Formula  Symmetry  Case  Method  Remark  Result  observed
Hf$_{2}$SrBaO$_{6}$  P4/mmm  +0.5% uniaxial strain along [001]  PBE  doubtful  hole mass (harmonic mean over directions) 1.277 m_e  -
GaIn$_{4}$AlTe$_{3}$Se$_{3}$  -  free-standing 2D crystal, +1.5% biaxial strain in its plane  PBE  -  hole mass (harmonic mean over directions) 2.153 m_e; energy relative to the unstrained cell 3.257 meV/atom; mean in-plane stress, positive in tension 0.903 N/m  -
Al3As2Sb  P3m1  -  PBEsol  -  hole mass (harmonic mean over directions) 0.223 m_e; shear modulus (Hill average) 34.81 GPa; Young's modulus (Hill average) 88.45 GPa; elastic constant C11 116.4 GPa; elastic constant C12 40.15 GPa  -
TiSiC$_{2}$  R3m  -  PBEsol  -  hole mass (harmonic mean over directions) 1.392 m_e; shear modulus (Hill average) 64.03 GPa; Young's modulus (Hill average) 172.7 GPa; elastic constant C11 349.2 GPa; elastic constant C12 113.5 GPa  -
Ge$_{5}$Si$_{9}$  R3m  -0.75% uniaxial strain along [0001]  GFN1-xTB (tight binding)  -  hole mass (harmonic mean over directions) 0.219 m_e; energy relative to the unstrained cell 0.522 meV/atom; uniaxial stress, positive in tension -0.981 GPa  -
cubic GaN  -  -  PBEsol  -  hole mass (harmonic mean over directions) 0.352 m_e  GaN (wurtzite, P63mc): hole mass 0.8 m_e
Zn$_{2}$SSe  P3m1  -1% biaxial strain in the (0001) plane  PBEsol  -  hole mass (harmonic mean over directions) 0.339 m_e; energy relative to the unstrained cell 2.351 meV/atom; mean in-plane stress, positive in tension -1.499 GPa  -
AlInSb$_{2}$  P$\bar{4}$m2  +2.4% uniaxial strain along [001]  r2SCAN  -  hole mass (harmonic mean over directions) 0.114 m_e; energy relative to the unstrained cell 2.884 meV/atom; uniaxial stress, positive in tension 1.229 GPa  -
GaAl3P2Sb2  P-4m2  +3% biaxial strain in the (001) plane  r2SCAN+D3(BJ)  -  hole mass (harmonic mean over directions) 0.240 m_e; energy relative to the unstrained cell 14.39 meV/atom; mean in-plane stress, positive in tension 3.071 GPa  -
B$_{4}$N$_{3}$P  Imm2  -  PBE+D3(BJ)  doubtful  hole mass (harmonic mean over directions) 0.436 m_e  -
Hf$_{2}$LaNaO$_{6}$  I$\bar{4}$2m  -  BLYP  -  hole mass (harmonic mean over directions) 1.290 m_e  -
TaLuO$_{4}$  P2$_{1}$  -  PBE  doubtful  hole mass (harmonic mean over directions) 2.196 m_e  -
Al$_{2}$ScInO$_{6}$  Cm  -  LDA  -  hole mass (harmonic mean over directions) 2.114 m_e  -
Cu$_{2}$AgCl$_{3}$  I$\bar{4}$m2  -  GFN1-xTB (tight binding)  doubtful  hole mass (harmonic mean over directions) 3.345 m_e  -
TiGa$_{2}$O$_{5}$  C2/c  -  optB88-vdW  doubtful  hole mass (harmonic mean over directions) 1.117 m_e  -
MgCaAsI  Pmm2  -  PBEsol  doubtful  hole mass (harmonic mean over directions) 1.895 m_e  -
NbTaNa$_{2}$O$_{6}$  R3  -  PBEsol  doubtful  hole mass (harmonic mean over directions) 4.726 m_e  -
ZrSi$_{2}$C$_{3}$  P6$_{3}$mc  -  PBE  -  hole mass (harmonic mean over directions) 0.314 m_e  -
AlAs  -  +1.2% uniaxial strain along [001]  PBE+D3(BJ)  -  hole mass (harmonic mean over directions) 0.257 m_e; energy relative to the unstrained cell 0.776 meV/atom; uniaxial stress, positive in tension 0.915 GPa  -
Pb$_{5}$STe$_{4}$  I4/mmm  +1.5% biaxial strain in the (001) plane  PBE  doubtful  hole mass (harmonic mean over directions) 0.151 m_e  -
Al$_{3}$B$_{5}$N$_{8}$  Pmm2  at 0.5 GPa  GLLB-SC  doubtful  hole mass (harmonic mean over directions) 1.133 m_e  -
cubic AlLaO$_{3}$  Pm$\bar{3}$m  -1% biaxial strain in the (111) plane  PBE+D4  doubtful  hole mass (harmonic mean over directions) 0.910 m_e  -
TiHfF$_{8}$  P2  -  PBE+D3(BJ)  doubtful  hole mass (harmonic mean over directions) 6.088 m_e  -
In4Se3S  P3m1  -  LDA  -  hole mass (harmonic mean over directions) 0.105 m_e  -